First-principles data

We ran r2SCAN+rVV10 on Ti substituting for Nb in Nb2V3Al in P63/mmc (1 in 12) and found that its electronic DOS in a window of about ±0.4 eV centered on the Fermi energy is 1.052 states/eV per atom.
We ran GGA-PBEsol on a (010) film of CaPtGa2 (about 10 Å thick) and found that its electronic DOS in a window of about ±0.2 eV centered on the Fermi energy is 0.474 states/eV per atom.
We ran r2SCAN meta-GGA on the V(N)[0] defect in spinel SnGe2N4 (28-atom cell, from the pure elements) and found that its ΔE_f is 2.17 eV.
We ran SevenNet-0 (machine-learned potential) on the As(O) defect in 3R-copper aluminum dioxide (1 in 14) and found that its energy of substitution is 6.74 eV.
We ran r2SCAN meta-GGA on CuNpPO in P4/nmm, No. 129 and found that its magnetization M is 0.78 Bohr magnetons per atom.
We ran r2SCAN+D4 on the Al(Zn) defect (site 3 of 3) in Zn6CdO7 in Imm2, No. 44 (1 in 12) and found that its energy of substitution is -3.25 eV.
We ran r2SCAN meta-GGA on the Y(Al)[0] defect (next to 5 Al, 2 Y and 3 Zn) in Al7Zn4Y3 in P-1, No. 2 (28-atom cell, from the pure elements) and found that its ΔE_f is 1.53 eV.
We ran MACE-MPA-0 (machine-learned potential) on the V(W)[0] defect (site 1 of 2) in W2TiCr2N5 in P3m1, No. 156 (40-atom cell, from the pure elements) and found that its ΔE_f is 0.68 eV.
When In2Pd in I4/mcm, No. 140 is calculated with MACE-MPA-0 (machine-learned potential), the softest optical mode frequency at q = 0 (negative if unstable) is 65.78 cm-1.
When the B(i)[0] defect in Pd2Ca3 in P4/mbm, No. 127 (30-atom cell, Ca-rich) is calculated with MACE-MPA-0 (machine-learned potential), the ΔE_f is 1.24 eV.
When NbTa3S8 in Immm, No. 71 is calculated with PET-OMAD-S (machine-learned potential) (remark: doubtful: the cell and its end members may not have kept one structure), the excess enthalpy over a mechanical mixture of P42/mnm NbS2 and P42/mnm TaS2 is -3.057 meV atom⁻¹.
We ran r2SCAN meta-GGA on the (100) surface plane of stannite-type InZn2CuS4 (8.1 Å film) and found that its average distance from each atom to its closest neighbor is 2.320 Å, its height difference between the highest and lowest nuclei in the film is 7.861 Å and its shortest nearest-neighbor distance is 2.160 Å.
We ran HSE06 hybrid DFT on the (11-20) surface plane of RbCsO in R3m, No. 160 (10.3 Å film) and found that its EA is 1.20 eV.
We ran r2SCAN meta-GGA on YTaN2 in Pnma and found that its atomic volume is 12.5 Å3/atom.
When the Cu(i)[0] defect in AgTiF6 in P-1, No. 2 (32-atom cell, from the pure elements) is calculated with GGA-PBEsol (remark: doubtful), the ΔE_f is -1.69 eV.
We ran HSE06 hybrid DFT on PtRh3 in P63/mmc, No. 194 and found that its calculated energy gap is 0.00 eV.